DFT results

- Ag5Al7Ca in Imm2: r²SCAN field gradient Vzz (Ca) -0.35 ×10²¹ V/m², field gradient's asymmetry (Ca) 0.58, quadrupole coupling size (Ca) 0.347 MHz, highest NQR line (Ca) 0.072 MHz
- AgCr4GaSe8 in F-43m: r²SCAN field gradient Vzz (Ag) 0.00 ×10²¹ V/m², field gradient Vzz (Ga) 0.00 ×10²¹ V/m², field gradient Vzz (Cr) -0.94 ×10²¹ V/m², field gradient's asymmetry (Cr) 0.00, quadrupole coupling size (Cr) 3.42 MHz, highest NQR line (Cr) 1.71 MHz
- GaHf2In4 in P4/mbm: r²SCAN field gradient Vzz (Hf) -16.5 ×10²¹ V/m², field gradient's asymmetry (Hf) 0.50, quadrupole coupling size (Hf) 1345 MHz, highest NQR line (Hf) 281 MHz, field gradient Vzz (In) 17.5 ×10²¹ V/m², field gradient's asymmetry (In) 0.85
- Co2FeSi in P4/mmm: r²SCAN field gradient Vzz (Co) -2.85 ×10²¹ V/m², field gradient's asymmetry (Co) 0.00, quadrupole coupling size (Co) 28.9 MHz, highest NQR line (Co) 6.20 MHz, field gradient Vzz (Fe) 1.95 ×10²¹ V/m², field gradient's asymmetry (Fe) 0.00
- NbSc2Zn in P4/mmm: r²SCAN field gradient Vzz (Sc) -0.95 ×10²¹ V/m², field gradient's asymmetry (Sc) 0.00, quadrupole coupling size (Sc) 5.06 MHz, highest NQR line (Sc) 1.09 MHz, field gradient Vzz (Nb) 2.00 ×10²¹ V/m², field gradient's asymmetry (Nb) 0.00
- BiO6Sr2Y in C2/m: r²SCAN field gradient Vzz (Sr) -5.43 ×10²¹ V/m², field gradient's asymmetry (Sr) 0.55, quadrupole coupling size (Sr) 40.0 MHz, highest NQR line (Sr) 6.51 MHz, field gradient Vzz (Y) -2.56 ×10²¹ V/m², field gradient's asymmetry (Y) 0.03
- O7PbZr3 in P21/m: r²SCAN field gradient Vzz (Pb) -32.3 ×10²¹ V/m², field gradient's asymmetry (Pb) 0.48
- Y2ScAs2 in P4/mbm: r²SCAN field gradient Vzz (Y) -1.69 ×10²¹ V/m², field gradient's asymmetry (Y) 0.56, field gradient Vzz (Sc) -1.94 ×10²¹ V/m², field gradient's asymmetry (Sc) 0.00, quadrupole coupling size (Sc) 10.3 MHz, highest NQR line (Sc) 2.21 MHz
- Fe17Th2 in R-3m: r²SCAN field gradient Vzz (Th) -9.23 ×10²¹ V/m², field gradient's asymmetry (Th) 0.00, quadrupole coupling size (Th) 694 MHz, highest NQR line (Th) 208 MHz
- Li2Se4SnZr in P2/m: r²SCAN field gradient Vzz (Zr) -5.99 ×10²¹ V/m², field gradient's asymmetry (Zr) 0.04, quadrupole coupling size (Zr) 25.5 MHz, highest NQR line (Zr) 7.65 MHz, field gradient Vzz (Sn) 2.21 ×10²¹ V/m², field gradient's asymmetry (Sn) 0.10
- Ag2AlGeTe4 in Pmn21: r2SCAN+rVV10 field gradient Vzz (Ge) 1.14 ×10²¹ V/m², field gradient's asymmetry (Ge) 0.89, quadrupole coupling size (Ge) 5.39 MHz, highest NQR line (Ge) 0.837 MHz
- Nb2Ni3Si Laves phase: r²SCAN field gradient Vzz (Nb) -0.53 ×10²¹ V/m², field gradient's asymmetry (Nb) 0.00, quadrupole coupling size (Nb) 4.07 MHz, highest NQR line (Nb) 0.679 MHz, field gradient Vzz (Ni) -0.91 ×10²¹ V/m², field gradient's asymmetry (Ni) 0.40
- BiLa3Rh8 in R3m: r²SCAN field gradient Vzz (Bi) -4.68 ×10²¹ V/m², field gradient's asymmetry (Bi) 0.00, quadrupole coupling size (Bi) 47.8 MHz, highest NQR line (Bi) 7.96 MHz
- C18H14O in P21: r2SCAN+rVV10 field gradient Vzz (O) -16.0 ×10²¹ V/m², field gradient's asymmetry (O) 0.95, quadrupole coupling size (O) 9.93 MHz, highest NQR line (O) 2.65 MHz
- Ca3Ni3O8Pd in R-3m: r2SCAN+U field gradient Vzz (Ca) -2.99 ×10²¹ V/m², field gradient's asymmetry (Ca) 0.22, quadrupole coupling size (Ca) 2.95 MHz, highest NQR line (Ca) 0.630 MHz, field gradient Vzz (Ni) 0.61 ×10²¹ V/m², field gradient's asymmetry (Ni) 0.24
- In(SeO3)Cl in Pbca: r2SCAN+rVV10 field gradient Vzz (In) -6.50 ×10²¹ V/m², field gradient's asymmetry (In) 0.98, quadrupole coupling size (In) 121 MHz, highest NQR line (In) 18.5 MHz, field gradient Vzz (Se) -37.6 ×10²¹ V/m², field gradient's asymmetry (Se) 0.13
- Cu2GaSSe2 in Cc: r²SCAN field gradient Vzz (Ga) -2.69 ×10²¹ V/m², field gradient's asymmetry (Ga) 0.80, quadrupole coupling size (Ga) 11.1 MHz, highest NQR line (Ga) 6.12 MHz, field gradient Vzz (S) 5.60 ×10²¹ V/m², field gradient's asymmetry (S) 0.12
- As3Ba2PdPt4 in P-4m2: r²SCAN field gradient Vzz (Ba) -1.25 ×10²¹ V/m², field gradient's asymmetry (Ba) 0.52, quadrupole coupling size (Ba) 7.11 MHz, highest NQR line (Ba) 3.71 MHz
- Mn2Pt9Zn in P4/mmm: r²SCAN field gradient Vzz (Zn) 0.13 ×10²¹ V/m², field gradient's asymmetry (Zn) 0.00, quadrupole coupling size (Zn) 0.391 MHz, highest NQR line (Zn) 0.117 MHz
- MgV2Te2O10 in P-1: r²SCAN field gradient Vzz (Mg) -0.83 ×10²¹ V/m², field gradient's asymmetry (Mg) 0.89, quadrupole coupling size (Mg) 4.01 MHz, highest NQR line (Mg) 1.08 MHz, field gradient Vzz (V) -4.97 ×10²¹ V/m², field gradient's asymmetry (V) 0.57
- SrPd2Sn in Pnma: r²SCAN field gradient Vzz (Sr) 2.77 ×10²¹ V/m², field gradient's asymmetry (Sr) 0.53, quadrupole coupling size (Sr) 20.4 MHz, highest NQR line (Sr) 3.32 MHz, field gradient Vzz (Pd) 6.76 ×10²¹ V/m², field gradient's asymmetry (Pd) 0.86
- RhSbSc in Pnma: r²SCAN field gradient Vzz (Sb) 8.16 ×10²¹ V/m², field gradient's asymmetry (Sb) 0.27, quadrupole coupling size (Sb) 107 MHz, highest NQR line (Sb) 31.7 MHz
- Co3Rh2 in C2/m: r²SCAN field gradient Vzz (Rh) -1.56 ×10²¹ V/m², field gradient's asymmetry (Rh) 0.06
- Cu2Sc2Zn in Immm: r²SCAN field gradient Vzz (Sc) -0.74 ×10²¹ V/m², field gradient's asymmetry (Sc) 0.26, quadrupole coupling size (Sc) 3.93 MHz, highest NQR line (Sc) 0.836 MHz, field gradient Vzz (Cu) 6.30 ×10²¹ V/m², field gradient's asymmetry (Cu) 0.16
- C5H4AgN2O6Re in P21/c: r2SCAN+rVV10 field gradient Vzz (Ag) -16.3 ×10²¹ V/m², field gradient's asymmetry (Ag) 0.34, field gradient Vzz (Re) 5.99 ×10²¹ V/m², field gradient's asymmetry (Re) 0.29, quadrupole coupling size (Re) 281 MHz, highest NQR line (Re) 82.9 MHz
- CuFe(PO4)2 in P21/m: r2SCAN+U field gradient Vzz (Cu) -16.8 ×10²¹ V/m², field gradient's asymmetry (Cu) 0.36, quadrupole coupling size (Cu) 89.4 MHz, highest NQR line (Cu) 45.6 MHz, field gradient Vzz (Fe) 8.51 ×10²¹ V/m², field gradient's asymmetry (Fe) 0.08
- Au4GeLa2Zn3 in P-4m2: r²SCAN field gradient Vzz (La) 4.19 ×10²¹ V/m², field gradient's asymmetry (La) 0.46, quadrupole coupling size (La) 20.9 MHz, highest NQR line (La) 4.38 MHz, field gradient Vzz (Ge) -4.85 ×10²¹ V/m², field gradient's asymmetry (Ge) 0.00
- Ba4SbI3 in P2/c: r2SCAN+rVV10 field gradient Vzz (Sb) -2.01 ×10²¹ V/m², field gradient's asymmetry (Sb) 0.49, quadrupole coupling size (Sb) 26.4 MHz, highest NQR line (Sb) 7.59 MHz
- Cs2V5O13 in I4mm: r2SCAN+U field gradient Vzz (Cs) 2.96 ×10²¹ V/m², field gradient's asymmetry (Cs) 0.64, quadrupole coupling size (Cs) 0.246 MHz, highest NQR line (Cs) 0.050 MHz
- CScSeY in P-3m1: r²SCAN field gradient Vzz (Y) -0.07 ×10²¹ V/m², field gradient's asymmetry (Y) 0.00, field gradient Vzz (Sc) 0.51 ×10²¹ V/m², field gradient's asymmetry (Sc) 0.00, quadrupole coupling size (Sc) 2.71 MHz, highest NQR line (Sc) 0.580 MHz
- HMgPRa in P3m1: r²SCAN field gradient Vzz (Ra) 11.6 ×10²¹ V/m², field gradient's asymmetry (Ra) 0.00, field gradient Vzz (Mg) 0.66 ×10²¹ V/m², field gradient's asymmetry (Mg) 0.00, quadrupole coupling size (Mg) 3.18 MHz, highest NQR line (Mg) 0.954 MHz
- C6H12Cl2MnN4O2 in P21/c: r2SCAN+rVV10 field gradient Vzz (Mn) -5.77 ×10²¹ V/m², field gradient's asymmetry (Mn) 0.73, quadrupole coupling size (Mn) 46.0 MHz, highest NQR line (Mn) 12.7 MHz, field gradient Vzz (O) -13.8 ×10²¹ V/m², field gradient's asymmetry (O) 0.75